indium gallium oxide (amorphous, 1 In per 1 Ga), O atom (bonded to 2 In and 1 Ga; 3.34 Å from the defect) at an O vacancy with one H 3.7 Å away (charge -1; as H on metal; the missing O was bonded to 1 In and 2 Ga; the metals nearest to the vacant site are In at 1.5 Å, In at 2.0 Å, In at 2.4 Å, In at 3.3 Å and Ga at 3.3 Å) by r2SCAN meta-GGA (remark: not checked against measurements; a learned potential made the glass; it may ionize in a larger cell; metals trap two of the electrons, and in HSE06 such forms are almost never as stable as charge +1; without the cell's charged background, about 0.2 eV higher per unit of positive charge; with the core hole its sign may differ) → initial-state contribution to the O 1s binding energy shift from the average over O atoms in the defect-free film -0.12 eV, initial-state O 1s core-level shift (CLS) from the same atom's binding energy in the pristine structure -0.37 eV
amorphous In-Ga oxide (In:Ga = 1:2), O atom (bonded to 3 In and 1 Ga; 2.74 Å from the defect) at an O vacancy (charge 0; the missing O was bonded to 2 In and 2 Ga; nearest metals Ga at 1.5 Å, In at 1.8 Å, In at 2.2 Å, Ga at 2.5 Å and Ga at 3.7 Å) by r2SCAN meta-GGA (remark: not checked against measurements; a learned potential made the glass; with the core hole its sign may differ) → initial-state contribution to the O 1s binding energy shift from the average over O atoms in the defect-free film -0.04 eV, initial-state O 1s core-level shift (CLS) from the same atom's binding energy in the pristine structure 0.28 eV
amorphous mixed oxide of indium, gallium and zinc in the atomic proportions 1:1:4, O atom (neighbours Zn at 1.86 Å (which has 2 O), Zn at 1.94 Å (4 O), In at 2.06 Å (5 O); 3.39 Å from the defect) at an O vacancy holding one H (charge -1; as H on metal; the missing O was bonded to 1 In and 3 Zn; nearest metals Zn at 1.7 Å, Zn at 1.9 Å, Zn at 2.0 Å, In at 2.4 Å and Zn at 3.6 Å) by r2SCAN meta-GGA (remark: not checked against measurements; a learned potential made the glass; it may ionize in a larger cell; metals trap two of the electrons, and in HSE06 such forms are almost never as stable as charge +1; includes a lasting rearrangement of the glass; without the cell's charged background, about 0.2 eV higher per unit of positive charge; with the core hole its sign may differ) → initial-state contribution to the O 1s binding energy shift from the average over O atoms in the defect-free film -0.53 eV, initial-state O 1s core-level shift (CLS) from the same atom's binding energy in the pristine structure -1.33 eV
amorphous mixed oxide of indium, gallium and zinc in the atomic proportions 3:2:1, O atom (bonded to 1 In, 1 Ga and 1 Zn; 3.26 Å from the defect) at an O vacancy holding one H (charge +1; as H on metal; the missing O was bonded to 1 In, 1 Ga and 1 Zn; nearest metals Ga at 1.8 Å, Zn at 1.9 Å, In at 2.3 Å, Ga at 3.2 Å and Ga at 3.5 Å) by r2SCAN meta-GGA (remark: not checked against measurements; a learned potential made the glass; without the cell's charged background, about 0.2 eV higher per unit of positive charge; with the core hole its sign may differ) → initial-state contribution to the O 1s binding energy shift from the average over O atoms in the defect-free film 0.43 eV, initial-state O 1s core-level shift (CLS) from the same atom's binding energy in the pristine structure 0.04 eV
indium zinc oxide (amorphous, 5 In per 1 Zn), O atom (bonded to 3 In and 1 Zn; 3.72 Å from the defect) at an O vacancy holding one H (charge +1; as H on metal; the missing O was bonded to 2 In and 1 Zn; nearest metals Zn at 1.9 Å, In at 2.2 Å, In at 2.5 Å, Zn at 3.2 Å and In at 3.2 Å) by r2SCAN meta-GGA (remark: not checked against measurements; a learned potential made the glass; without the cell's charged background, about 0.2 eV higher per unit of positive charge; with the core hole its sign may differ) → initial-state contribution to the O 1s binding energy shift from the average over O atoms in the defect-free film -0.11 eV, initial-state O 1s core-level shift (CLS) from the same atom's binding energy in the pristine structure 0.05 eV
gallium zinc oxide (amorphous, 5 Ga per 1 Zn), O atom (of a hydroxyl; neighbours Ga at 1.91 Å (which has 4 O), Zn at 1.98 Å (4 O), Zn at 2.24 Å (5 O); H at 1.005 Å; 1.01 Å from the defect) at an O vacancy holding two H (charge +2; as one H on metal and a hydroxyl; the missing O was bonded to 3 Ga; nearest metals Ga at 1.8 Å, Ga at 1.8 Å, Ga at 2.5 Å, Ga at 3.3 Å and Ga at 3.4 Å) by r2SCAN meta-GGA (remark: not checked against measurements; a learned potential made the glass; without the cell's charged background, about 0.2 eV higher per unit of positive charge; with the core hole its sign may differ) → initial-state contribution to the O 1s binding energy shift from the average over O atoms in the defect-free film 0.85 eV, initial-state O 1s core-level shift (CLS) from the same atom's binding energy in the pristine structure 1.75 eV
amorphous Ga2O3, O atom (bonded to 2 Ga; to 3 Ga without the defect; 3.84 Å from the defect) at interstitial H (charge -1; as a hydroxyl; nearest metals Ga at 2.4 Å, Ga at 2.4 Å, Ga at 2.9 Å, Ga at 3.3 Å and Ga at 3.4 Å) by r2SCAN meta-GGA (remark: not checked against measurements; a learned potential made the glass; metals trap two of the electrons; includes a lasting rearrangement of the glass; without the cell's charged background, about 0.2 eV higher per unit of positive charge; with the core hole its sign may differ) → initial-state contribution to the O 1s binding energy shift from the average over O atoms in the defect-free film -0.32 eV, initial-state O 1s core-level shift (CLS) from the same atom's binding energy in the pristine structure -0.36 eV
gallium zinc oxide (amorphous, 2 Ga per 1 Zn), O atom (bonded to 2 Ga and 1 Zn; 2.87 Å from the defect) at an O vacancy holding two H (charge +2; as one H on metal and a hydroxyl; the missing O was bonded to 2 Ga and 1 Zn; nearest metals Ga at 1.7 Å, Zn at 2.0 Å, Ga at 2.5 Å, Zn at 2.9 Å and Ga at 3.1 Å) by r2SCAN meta-GGA (remark: not checked against measurements; a learned potential made the glass; includes a lasting rearrangement of the glass; without the cell's charged background, about 0.2 eV higher per unit of positive charge; with the core hole its sign may differ) → initial-state contribution to the O 1s binding energy shift from the average over O atoms in the defect-free film -0.37 eV, initial-state O 1s core-level shift (CLS) from the same atom's binding energy in the pristine structure -0.03 eV